DFT results

Na2PdBr5 (P-1)
functional: r2SCAN+rVV10
magnetic moment per atom: 0.00 μB/atom

phosphorus tetroxide (C2/c)
functional: r2SCAN+D4
magnetic moment per atom: 0.00 μB/atom